TiCr3Ag3S8 [Cm, no. 8]; r2SCAN meta-GGA; average Bader charge of Ag 0.46 e; average Bader charge of Cr 1.41 e; average Bader charge of Ti 1.85 e; average Bader charge of S -0.93 e
IrNb14Ti [Cmmm, no. 65]; r2SCAN meta-GGA; average QTAIM atomic volume of Ti 11.6 Å^3; average QTAIM atomic volume of Nb 17.6 Å^3; average QTAIM atomic volume of Ir 24.0 Å^3
ULiNa2S4 [P2/m, no. 10]; r2SCAN meta-GGA; electron effective mass m* 15.00 m_e
gallium [Cmcm, no. 63]; r2SCAN meta-GGA; width of the photon-energy range with hyperbolic dispersion 0.00 eV; absorptive part ε2 of the interband dielectric function averaged from 800 to 2500 nm 40
Cu2Bi5Cs3S10 [Pnnm, no. 58]; r²SCAN+rVV10; minimum copper–sulfur bond distance d_min 2.32 angstrom; minimum bismuth–sulfur bond distance d_min 2.64 angstrom; minimum cesium–sulfur bond distance d_min 3.40 angstrom
Pd9Cu2Bi [P4/mmm]; r2SCAN meta-GGA; average QTAIM atomic volume of Pd 15.7 Å^3; average QTAIM atomic volume of Cu 11.4 Å^3; average QTAIM atomic volume of Bi 18.0 Å^3
Pu3SrTl2O12 [C2/m, no. 12]; r2SCAN meta-GGA; minimum plutonium–oxygen bond distance d_min 1.80 angstrom; minimum thallium–oxygen bond distance d_min 2.68 angstrom; minimum strontium–oxygen bond distance d_min 2.80 angstrom
PtGdAs [P6_3/mmc, no. 194]; r2SCAN meta-GGA; As 4s PDOS per atom integrated over occupied states 1.5; DOS-weighted average of E − EF over occupied As 4s states -11.90 eV; As 4p PDOS per atom integrated over occupied states 3.8; DOS-weighted average of E − EF over occupied As 4p states -3.84 eV